DFT results

β-indium monoselenide was studied in a model fitted to full electron-phonon transport (PBEsol, on bands fitted to HSE06's, with spin-orbit coupling), where its best power factor with holes, as a mean over directions, by a model fitted to full matrix elements equals 8.3 μW/(cm K²).

MgCd4Se5 (P3m1) was studied in HSE, where its electronic permittivity equals 5.59, its lowest optical vibration at Γ equals 15 cm⁻¹ and its highest vibration at Γ, with the longitudinal shift equals 310 cm⁻¹.

Within r2SCAN+rVV10, Cu3SbS3 (P212121) is found to have a calculated band gap of 1.14 eV. When Cu3SbS3 (phase not stated) is measured, the band gap is 1.83 eV (approximate value).

Within Boltzmann equation in r2SCAN, tetragonal LaVO4 (I41/amd) is found to have a share of the lattice thermal conductivity that is tunnelling between modes at 300 K by the Boltzmann equation in r2SCAN of 3.58 %, a ratio of the best direction's lattice thermal conductivity to the worst's at 300 K by the Boltzmann equation in r2SCAN of 1.40, a lattice thermal conductivity in its worst direction at 300 K by the Boltzmann equation in r2SCAN of 7.13 W/(m K), a mean width of the phonons, as a share of their frequency, at 300 K by the Boltzmann equation in r2SCAN of 1.84 % and a mean lattice thermal conductivity in r2SCAN at 300 K of 8.07 W/(m K).

Within isotropic Eliashberg theory in r2SCAN, YNiIn2 (#63) is found to have a superconducting temperature by isotropic Eliashberg theory of 0.0 K.

Within r²SCAN, LaTmO3 (#62) (remark: 4f levels left out) is found to have a calculated least direct gap of 5.07 eV.

β-Ga2O3 (C2/m) (temperature: 300, mass of: O, mass: 4.0) was studied in Boltzmann equation in r2SCAN, with O's mass set to 4, where its mean lattice thermal conductivity at 300 K by the Boltzmann equation in r2SCAN, with one element's mass changed equals 29.76 W/(m K), its lattice thermal conductivity in its best direction at 300 K by the Boltzmann equation in r2SCAN, with one element's mass changed equals 38.21 W/(m K), its lattice thermal conductivity in its worst direction at 300 K by the Boltzmann equation in r2SCAN, with one element's mass changed equals 22.32 W/(m K), its ratio of the best direction's lattice thermal conductivity to the worst's at 300 K by the Boltzmann equation in r2SCAN, with one element's mass changed equals 1.71, its mean lattice thermal conductivity with one isotope of each element at 300 K by the Boltzmann equation in r2SCAN, with one element's mass changed equals 30.60 W/(m K) and its mean width of the phonons, as a share of their frequency, at 300 K by the Boltzmann equation in r2SCAN, with one element's mass changed equals 0.91 %.

Within r²SCAN, FeCo6 (C2/m) is found to have a mean ε2 of the transitions between bands from 800 to 2500 nm of 18.0, a mean absorption of a small sphere in water from 700 to 1350 nm of 4.4 μm² per μm³ and a mean absorption of a small sphere in water from 400 to 700 nm of 15.9 μm² per μm³.

A (0 0 1) slab of Mg2OTe (#59) was studied in r²SCAN, where its surface energy equals 0.23 J/m2.

Nd2Mn3Cu9As7 (#174) was studied in r2SCAN, with independent particles, where its film's extinction coefficient k at 193 nm equals 2.23 and its film's refractive index n at 193 nm equals 1.92.

Within r²SCAN, Y2Mo3Si4 (#14) is found to have a width of the hyperbolic range of photon energy of 0.00 eV, a chroma C* of 1, a lightness L* of 75.1, a redness a* of 0.00, a yellowness b* of 1 and a least plasma energy over polarisations of 1.48 eV.

Within r2SCAN+rVV10, Mg2Ni2Sn (#164) is found to have a volume of 16.8 Å³/atom.

Within r2SCAN+rVV10, the (211) surface of In2S3 (I41md) (remark: perhaps lowered by a distortion) is found to have a surface energy of 0.51 J/m2.

Within r2SCAN+rVV10, a (0 0 1) slab of ZnIn3AsSe4 (#1) is found to have a surface energy of 0.60 J/m2.

TiVSnC (#164) was studied in r²SCAN, where its energy of formation equals -0.59 eV/atom.

Sc4Sb3Te (Cmmm) was studied in r2SCAN+rVV10, where its net moment equals 0.00 μB/atom.

CuZnW2O8 (#1) was studied in HSE06, on the structure from r2SCAN, where its electronic permittivity equals 4.70.

Hf5Sb4 (#193) was studied in r²SCAN, where its net moment equals 0.00 μB/atom.

Within phonons alone in r2SCAN, at 300 K, L12 Cu3Al (Pm-3m) is found to have a mean free path of electrons at 300 K in r2SCAN, with any correction for spin-orbit coupling of 18.6 nm and a phonon-limited resistivity at 300 K in r2SCAN, with any correction for spin-orbit coupling of 3.99 μΩ cm.

Ag6(PF6)F6 (#148) was studied in r²SCAN (remark: the magnetic order is undecided), where its largest atomic moment equals 0.11 μB, its magnetisation equals 0.04 T and its size of the spin polarisation at Fermi level equals 93 %.

Sr2MnSbO6 (#87) was studied in HSE, where its calculated least direct gap equals 2.76 eV.

Within r2SCAN+rVV10, Ba10Bi7Nb3O30 (#2) is found to have a volume of 15.9 Å³/atom.

Within r²SCAN, Mg2GeSiP4 (I-4) is found to have a lattice thermal conductivity along a at 300 K by the Boltzmann equation in r2SCAN of 21.47 W/(m K), a lattice thermal conductivity along b at 300 K by the Boltzmann equation in r2SCAN of 21.47 W/(m K), a lattice thermal conductivity along c at 300 K by the Boltzmann equation in r2SCAN of 22.00 W/(m K), a free path beyond which half of the heat is carried at 300 K by the Boltzmann equation in r2SCAN of 178.4 nm, a mean lattice thermal conductivity with one isotope of each element at 300 K by the Boltzmann equation in r2SCAN of 22.55 W/(m K) and a share of the heat-carrying phonons' scattering that is by four-phonon collisions at 300 K by the Boltzmann equation in r2SCAN of 6.0 %.

silver diphosphide (AgP2) (#14) was studied in r²SCAN, where its net moment equals 0.00 μB/atom.